Simulation summary

revPBE+D3(BJ) gives antifluorite Mg2Ge (Fm-3m) a cell volume per atom of 20.7 Å3/atom. r²SCAN gives CsCrNb2O7 (#26) a net magnetic moment μ of 0.27 Bohr magnetons per atom. GGA-PBEsol predicts that Fe2CoMn (#123) has a net magnetic moment μ of 0.13 Bohr magnetons per atom. revTPSS gives Nb5SiC6 (#157) (remark: doubtful: it includes the strain energy of another functional's geometry) an E_form of -0.27 eV per atom. SCAN predicts that copper(II) sulphide (#131) has an electronic DOS in a window of about ±0.2 eV centered on the Fermi energy of 0.380 states/eV per atom and a mean Fermi velocity ⟨v_F⟩ of 6.394 10⁵ m/s. GGA-PBEsol predicts that ScSr2VO6 (#123) (at 6 GPa) has a cell volume per atom of 11.8 Å3/atom. MACE-MPA-0 (machine-learned potential) predicts that Hf3Si3N8 (#166) has a cell volume per atom of 11.0 Å3/atom. PET-OMat-S (machine-learned potential) gives Sc2V2GeSi (#99) a single-crystal elastic constant C11 of 122.2 GPa, a single-crystal elastic constant C12 of 129.8 GPa, a single-crystal elastic constant C13 of 70.49 GPa, a single-crystal elastic constant C33 of 214.4 GPa and a single-crystal elastic constant C44 of 65.68 GPa.